First-principles data

With r²SCAN, we obtain for BaAu2O4 (space group I41/a) an electric field gradient Vzz at Ba of 4.16 ×10²¹ V/m², a Ba quadrupolar asymmetry parameter ηQ of 0.00, a Ba quadrupolar coupling constant CQ (absolute value) of 23.8 MHz, a highest ν_NQR(Ba) of 11.9 MHz, an electric field gradient Vzz at O of -14.5 ×10²¹ V/m² and an O quadrupolar asymmetry parameter ηQ of 0.79. Calculations on intermetallic Sr8Au2In (space group C2/m) with r²SCAN yield an electric field gradient Vzz at In of 0.71 ×10²¹ V/m², an In quadrupolar asymmetry parameter ηQ of 0.88, an In quadrupolar coupling constant CQ (absolute value) of 13.3 MHz and a highest ν_NQR(In) of 2.07 MHz. Calculations on barium strontium palladium oxide (BaSrPdO3) (space group C2/m) with r²SCAN yield an electric field gradient Vzz at Ba of -6.69 ×10²¹ V/m², a Ba quadrupolar asymmetry parameter ηQ of 0.44, a Ba quadrupolar coupling constant CQ (absolute value) of 38.2 MHz, a highest ν_NQR(Ba) of 19.7 MHz, an electric field gradient Vzz at Sr of -1.78 ×10²¹ V/m² and a Sr quadrupolar asymmetry parameter ηQ of 0.99. With r²SCAN, we obtain for LaYCo2Sn2C (space group Cm) an electric field gradient Vzz at C of -3.63 ×10²¹ V/m² and a C quadrupolar asymmetry parameter ηQ of 0.16. Calculations on Tl2ZnSiTe4 (space group I-42m) with r2SCAN+rVV10 yield an electric field gradient Vzz at Si of 0.014 ×10²¹ V/m², a Si quadrupolar asymmetry parameter ηQ of 0.00, an electric field gradient Vzz at Te of 38.1 ×10²¹ V/m² and a Te quadrupolar asymmetry parameter ηQ of 0.36. With r²SCAN, we obtain for yttrium cobalt tin germanide (YCo4Sn4Ge2) (space group I-42m) an electric field gradient Vzz at Y of 9.62 ×10²¹ V/m², an Y quadrupolar asymmetry parameter ηQ of 0.00, an electric field gradient Vzz at Co of -3.54 ×10²¹ V/m², a Co quadrupolar asymmetry parameter ηQ of 0.16, a Co quadrupolar coupling constant CQ (absolute value) of 35.9 MHz and a highest ν_NQR(Co) of 7.68 MHz. With r2SCAN+U, we obtain for AgCuMgF6 (space group C2/c) an electric field gradient Vzz at Ag of -17.0 ×10²¹ V/m², an Ag quadrupolar asymmetry parameter ηQ of 0.89, an electric field gradient Vzz at Cu of -23.1 ×10²¹ V/m², a Cu quadrupolar asymmetry parameter ηQ of 0.02, a Cu quadrupolar coupling constant CQ (absolute value) of 123 MHz and a highest ν_NQR(Cu) of 61.5 MHz. With r²SCAN, we obtain for tantalum tin antimonide (TaSnSb) (space group Fddd) an electric field gradient Vzz at Sb of -13.0 ×10²¹ V/m², a Sb quadrupolar asymmetry parameter ηQ of 0.96, a Sb quadrupolar coupling constant CQ (absolute value) of 171 MHz and a highest ν_NQR(Sb) of 45.5 MHz. Calculations on intermetallic TaV2Sn (space group P4/mmm) with r²SCAN yield an electric field gradient Vzz at Ta of 21.9 ×10²¹ V/m², a Ta quadrupolar asymmetry parameter ηQ of 0.00, a Ta quadrupolar coupling constant CQ (absolute value) of 1681 MHz, a highest ν_NQR(Ta) of 360 MHz, an electric field gradient Vzz at V of -3.65 ×10²¹ V/m² and a V quadrupolar asymmetry parameter ηQ of 0.00. Calculations on LiGa(BO3)(OH)·H2O (space group Cc) with r2SCAN+rVV10 yield an electric field gradient Vzz at Li of -0.072 ×10²¹ V/m², a Li quadrupolar asymmetry parameter ηQ of 0.14, a Li quadrupolar coupling constant CQ (absolute value) of 0.070 MHz, a highest ν_NQR(Li) of 0.035 MHz, an electric field gradient Vzz at Ga of -1.93 ×10²¹ V/m² and a Ga quadrupolar asymmetry parameter ηQ of 0.43. Calculations on FrLiHgPo2 (space group Cmme) with r2SCAN+rVV10 yield an electric field gradient Vzz at Fr of 9.10 ×10²¹ V/m², a Fr quadrupolar asymmetry parameter ηQ of 0.21, an electric field gradient Vzz at Li of 0.038 ×10²¹ V/m², a Li quadrupolar asymmetry parameter ηQ of 0.52, a Li quadrupolar coupling constant CQ (absolute value) of 0.036 MHz and a highest ν_NQR(Li) of 0.019 MHz. With r²SCAN, we obtain for Ti3Zn2N (space group P4132) an electric field gradient Vzz at Ti of 5.59 ×10²¹ V/m², a Ti quadrupolar asymmetry parameter ηQ of 0.81, a Ti quadrupolar coupling constant CQ (absolute value) of 33.4 MHz, a highest ν_NQR(Ti) of 6.65 MHz, an electric field gradient Vzz at Zn of -2.92 ×10²¹ V/m² and a Zn quadrupolar asymmetry parameter ηQ of 0.00. Calculations on strontium manganese iridium oxide (SrMnIrO6) (space group P312) with r2SCAN+U yield an electric field gradient Vzz at Sr of -5.15 ×10²¹ V/m², a Sr quadrupolar asymmetry parameter ηQ of 0.00, a Sr quadrupolar coupling constant CQ (absolute value) of 38.0 MHz, a highest ν_NQR(Sr) of 6.33 MHz, an electric field gradient Vzz at Mn of 1.14 ×10²¹ V/m² and a Mn quadrupolar asymmetry parameter ηQ of 0.00. Calculations on bismuth palladium tin oxide (BiPdSnO6) (space group P-31c) with r²SCAN yield an electric field gradient Vzz at Bi of -6.67 ×10²¹ V/m², a Bi quadrupolar asymmetry parameter ηQ of 0.00, a Bi quadrupolar coupling constant CQ (absolute value) of 68.1 MHz, a highest ν_NQR(Bi) of 11.3 MHz, an electric field gradient Vzz at Sn of 5.52 ×10²¹ V/m² and a Sn quadrupolar asymmetry parameter ηQ of 0.00. With r²SCAN, we obtain for yttrium zirconium iridium germanide (Y2ZrIr4Ge3) (space group P-4m2) an electric field gradient Vzz at Y of 2.67 ×10²¹ V/m², an Y quadrupolar asymmetry parameter ηQ of 0.13, an electric field gradient Vzz at Zr of 2.68 ×10²¹ V/m², a Zr quadrupolar asymmetry parameter ηQ of 0.00, a Zr quadrupolar coupling constant CQ (absolute value) of 11.4 MHz and a highest ν_NQR(Zr) of 3.43 MHz. Calculations on sodium calcium antimonide (NaCaSb) (space group P-62m) with r2SCAN+rVV10 yield an electric field gradient Vzz at Na of -0.39 ×10²¹ V/m², a Na quadrupolar asymmetry parameter ηQ of 0.61, a Na quadrupolar coupling constant CQ (absolute value) of 0.980 MHz, a highest ν_NQR(Na) of 0.520 MHz, an electric field gradient Vzz at Ca of 1.75 ×10²¹ V/m² and a Ca quadrupolar asymmetry parameter ηQ of 0.12. With r²SCAN, we obtain for Ca4AlSn3 (space group I4/mcm) an electric field gradient Vzz at Ca of 0.87 ×10²¹ V/m², a Ca quadrupolar asymmetry parameter ηQ of 0.25, a Ca quadrupolar coupling constant CQ (absolute value) of 0.861 MHz, a highest ν_NQR(Ca) of 0.183 MHz, an electric field gradient Vzz at Al of 0.06 ×10²¹ V/m² and an Al quadrupolar asymmetry parameter ηQ of 0.00. Calculations on intermetallic Hf3TaNi12 (space group P4/mmm) with r²SCAN yield an electric field gradient Vzz at Ta of 7.33 ×10²¹ V/m², a Ta quadrupolar asymmetry parameter ηQ of 0.00, a Ta quadrupolar coupling constant CQ (absolute value) of 562 MHz and a highest ν_NQR(Ta) of 120 MHz. With r²SCAN, we obtain for LiEuAsS3 (space group P2_1/c) an electric field gradient Vzz at Li of -0.13 ×10²¹ V/m², a Li quadrupolar asymmetry parameter ηQ of 0.94, a Li quadrupolar coupling constant CQ (absolute value) of 0.129 MHz, a highest ν_NQR(Li) of 0.073 MHz, an electric field gradient Vzz at Eu of 2.83 ×10²¹ V/m² and a Eu quadrupolar asymmetry parameter ηQ of 0.30. Calculations on Mg6Cu16Si7 (space group Fm-3m) with r²SCAN yield an electric field gradient Vzz at Mg of 1.09 ×10²¹ V/m², a Mg quadrupolar asymmetry parameter ηQ of 0.00, a Mg quadrupolar coupling constant CQ (absolute value) of 5.23 MHz and a highest ν_NQR(Mg) of 1.57 MHz. Calculations on lanthanum manganese germanide (LaMn3Ge2) (space group P6_3/mmc) with r²SCAN yield an electric field gradient Vzz at La of -1.51 ×10²¹ V/m², a La quadrupolar asymmetry parameter ηQ of 0.00, a La quadrupolar coupling constant CQ (absolute value) of 7.53 MHz, a highest ν_NQR(La) of 1.61 MHz, an electric field gradient Vzz at Ge of 2.49 ×10²¹ V/m² and a Ge quadrupolar asymmetry parameter ηQ of 0.00. Calculations on calcium mercury fluoride (CaHg4F10) (space group I4/m) with r²SCAN yield an electric field gradient Vzz at Ca of 0.00 ×10²¹ V/m². With r²SCAN, we obtain for rubidium sodium beryllium oxide (Rb2Na4Be2O5) (space group P4_2/mnm) an electric field gradient Vzz at Rb of -6.17 ×10²¹ V/m², a Rb quadrupolar asymmetry parameter ηQ of 0.97, a Rb quadrupolar coupling constant CQ (absolute value) of 19.9 MHz, a highest ν_NQR(Rb) of 11.4 MHz, an electric field gradient Vzz at Be of 1.24 ×10²¹ V/m² and a Be quadrupolar asymmetry parameter ηQ of 0.30. Calculations on manganese germanide (Mn5Ge) (space group Cmmm) with r²SCAN yield an electric field gradient Vzz at Ge of 2.23 ×10²¹ V/m², a Ge quadrupolar asymmetry parameter ηQ of 0.38, a Ge quadrupolar coupling constant CQ (absolute value) of 10.6 MHz and a highest ν_NQR(Ge) of 1.74 MHz. Calculations on RbTlGeI4 (space group I4mm) with r2SCAN+rVV10 yield an electric field gradient Vzz at Rb of -0.88 ×10²¹ V/m², a Rb quadrupolar asymmetry parameter ηQ of 0.00, a Rb quadrupolar coupling constant CQ (absolute value) of 2.83 MHz, a highest ν_NQR(Rb) of 1.42 MHz, an electric field gradient Vzz at Tl of -14.5 ×10²¹ V/m² and a Tl quadrupolar asymmetry parameter ηQ of 0.00. With r²SCAN, we obtain for filled skutterudite CeFe4P12 an electric field gradient Vzz at Ce of 0.00 ×10²¹ V/m², an electric field gradient Vzz at Fe of 1.93 ×10²¹ V/m², a Fe quadrupolar asymmetry parameter ηQ of 0.00, an electric field gradient Vzz at P of -5.94 ×10²¹ V/m² and a P quadrupolar asymmetry parameter ηQ of 0.54. Calculations on C10H2N4O8Pb3 (space group C2/c) with r2SCAN+rVV10 yield an electric field gradient Vzz at H of 2.90 ×10²¹ V/m², a H quadrupolar asymmetry parameter ηQ of 0.08, a H quadrupolar coupling constant CQ (absolute value) of 0.201 MHz and a highest ν_NQR(H) of 0.154 MHz. Calculations on Hf2WIn (space group P4/mmm) with r²SCAN yield an electric field gradient Vzz at Hf of 4.36 ×10²¹ V/m², a Hf quadrupolar asymmetry parameter ηQ of 0.00, a Hf quadrupolar coupling constant CQ (absolute value) of 355 MHz, a highest ν_NQR(Hf) of 76.2 MHz, an electric field gradient Vzz at W of 26.7 ×10²¹ V/m² and a W quadrupolar asymmetry parameter ηQ of 0.00. Calculations on strontium manganese ruthenium germanide (SrMnRuGe2) (space group I-4m2) with r²SCAN yield an electric field gradient Vzz at Sr of -4.11 ×10²¹ V/m², a Sr quadrupolar asymmetry parameter ηQ of 0.00, a Sr quadrupolar coupling constant CQ (absolute value) of 30.3 MHz, a highest ν_NQR(Sr) of 5.05 MHz, an electric field gradient Vzz at Mn of 2.79 ×10²¹ V/m² and a Mn quadrupolar asymmetry parameter ηQ of 0.00. Calculations on intermetallic La4RhPd (space group P4/mcc) with r²SCAN yield an electric field gradient Vzz at La of 12.1 ×10²¹ V/m², a La quadrupolar asymmetry parameter ηQ of 0.78, a La quadrupolar coupling constant CQ (absolute value) of 60.4 MHz, a highest ν_NQR(La) of 12.1 MHz, an electric field gradient Vzz at Rh of -3.70 ×10²¹ V/m² and a Rh quadrupolar asymmetry parameter ηQ of 0.00. With r²SCAN, we obtain for cesium calcium lead fluoride (Cs3Ca2PbF9) (space group P-3m1) an electric field gradient Vzz at Ca of 0.185 ×10²¹ V/m², a Ca quadrupolar asymmetry parameter ηQ of 0.00, a Ca quadrupolar coupling constant CQ (absolute value) of 0.182 MHz, a highest ν_NQR(Ca) of 0.039 MHz, an electric field gradient Vzz at Pb of -1.65 ×10²¹ V/m² and a Pb quadrupolar asymmetry parameter ηQ of 0.00. With r²SCAN, we obtain for spinel magnesium thioindate an electric field gradient Vzz at Mg of 0.00 ×10²¹ V/m², an electric field gradient Vzz at In of -0.88 ×10²¹ V/m², an In quadrupolar asymmetry parameter ηQ of 0.00, an In quadrupolar coupling constant CQ (absolute value) of 16.4 MHz, a highest ν_NQR(In) of 2.73 MHz and an electric field gradient Vzz at S of -0.22 ×10²¹ V/m².